{"formula": "surface-hydroxylated m-HfO2(-111) (2.3 OH_t and 2.3 OH_br per nm²)", "case": "surface Hf atom (bonded to 6 O, and to Cl of the adsorbate; 1.5 Å below the adsorbate-free surface's top heavy atom; one of 2 alike) beside reacted WCl6 (split into Cl5W (on Hf and O) and Cl (on Hf)), coverage 0.76 × 10¹⁴ cm⁻²", "xc": "HSE06 ΔSCF on r2SCAN+rVV10 geometries", "remark": "its lab check passed, but had no case like this; its calibration, in a metal, may not carry over; other products may be lower; less sure for a transition metal in a compound", "Hf 4f7/2 core-level binding energy (CLBE, from the surface's pre-adsorption vacuum level, aligned to one measured peak) [eV]": 21.38}